First-principles data

1. Ru(C₂H₄)(ads) on Ru(0001): rev-vdW-DF2 net Bader charge of the adsorbate -0.29 e, work-function difference between the surface with and without the adsorbate, one adsorbate per 1.02 nm² -0.76 eV, largest harmonic frequency of the adsorbed species 2930 cm⁻¹
2. Br atom transfer from adsorbed Al(C₂H₅)Br₂ to the Al-terminated Al₃Ta(110) surface, leaving Al(C₂H₅)Br*: optB88-vdW//rev-vdW-DF2 (remark: the same calculation in rev-vdW-DF2 missed its lab check; no saddle was found on the path; the top lies below the separated reactants or products) forward barrier on the proposed reaction coordinate, measured from the adsorbed reactant 0.28 eV, apparent activation energy along the proposed path, relative to the reactant in the gas phase -1.86 eV
3. the reaction TaH* + H* → Ta* + H2* on N-terminated ε-TaN(10-11): r2SCAN+rVV10//rev-vdW-DF2 (remark: the same calculation in rev-vdW-DF2 missed its lab check; probably too high; no saddle, and the path may rise further; a reactant or product has no intact minimum) maximum energy along the proposed reaction path, relative to the separately adsorbed reactants 2.25 eV
4. hexagonal zirconium diboride (space group P6/mmm), AlB₂-type phase, under pure shear stress on (0001) along [21̄1̄0]: r²SCAN (remark: past the first instability in r2SCAN) ρv² of the slowest elastic wave under 24.5% shear strain 28.9 GPa
5. F atom transfer from adsorbed NbF₃ to the Si-terminated NbSi₂(101̄2) surface, leaving NbF₂*: harmonic transition-state theory on optB88-vdW//rev-vdW-DF2 (remark: the same calculation in rev-vdW-DF2 missed its lab check on barriers; the surface itself rearranges; no saddle, as the path falls straight to the products) base-10 logarithm of the forward reaction rate constant in s⁻¹ at 200 °C 11.3, base-10 logarithm of the forward reaction rate constant in s⁻¹ at 300 °C 11.6, base-10 logarithm of the forward reaction rate constant in s⁻¹ at 400 °C 11.7, log10 of the reverse rate constant in s⁻¹ at 300 °C, per site at unit coverages 10.0
6. shorted metal-ferroelectric-metal structure of Pca2_1 HfO₂(001) with W(110) as top and bottom electrodes, 6-cation-plane slab, tungsten in the bcc structure strained in plane to fit the ferroelectric, abrupt interfaces, no domain walls, polarization taken relative to the cubic CaF2-type phase: LDA on r2SCAN+rVV10 geometries (remark: the same calculation in r2SCAN+rVV10 missed its lab check; the film is so thin that its interfaces distort its middle; includes any change in the interface's bonding) change in electron Schottky barrier height on polarization reversal (P away from minus toward the electrode) -0.23 eV
7. cubic gold (space group Fm3̄m), point defect Ir(Au): r2SCAN + defect scattering theory (remark: spin-orbit coupling would change it) specific residual resistivity (dilute limit) 3.94 μΩ cm per at.%
8. amorphous InGaZnO4, O atom (bonded to 2 In and 2 Ga; 3.43 Å from the defect) at interstitial H (charge -1; as a hydroxyl; nearest metals Ga at 2.2 Å, Zn at 2.3 Å, Ga at 2.7 Å, Ga at 2.7 Å and In at 3.0 Å): LAK on r2SCAN geometries (remark: such values missed their lab check; a learned potential made the glass; metals trap two of the electrons, and in HSE06 such forms are almost never as stable as charge +1; the sign means little, as η is near 1) nuclear quadrupole coupling constant C_Q of ¹⁷O -2.66 MHz
9. Si(CH₃)₂(ads) on Cu(111): rev-vdW-DF2 net Bader charge of the adsorbate 0.27 e, work-function difference between the surface with and without the adsorbate, one adsorbate per 0.9 nm² -0.64 eV, largest harmonic frequency of the adsorbed species 3016 cm⁻¹
10. single Cl atom on GaN(0001) whose outermost Ga atoms carry NH₂ (75%) and NH₃ (25%), 0.95 adsorbates per nm²: r2SCAN+rVV10 (remark: not checked against measurements; the slab has an unscreened polarization field) adsorption energy, defined as E(adsorbate/surface) − E(surface) − E(free adsorbate) -1.33 eV, adsorption energy per half Cl₂ molecule consumed, free Cl₂ as reference -0.02 eV
11. reaction CH₂FCN(g) + e⁻ → CH₂CN(g) + F⁻(g), parent molecule: fluoroacetonitrile: ωB97M-V//ωB97X-D3(BJ) (remark: not checked against measurements) thermochemical threshold E_th(0 K) 0.87 eV
12. amorphous In-Zn-O with In:Zn = 1:2, In atom (bonded to 5 O at 2.11 to 2.19 Å), pristine, quenched model 1: r2SCAN with semicore states (remark: such values missed their lab check, which had only other elements; a learned potential made the glass) ¹¹⁵In nuclear quadrupole coupling constant (C_Q) 242 MHz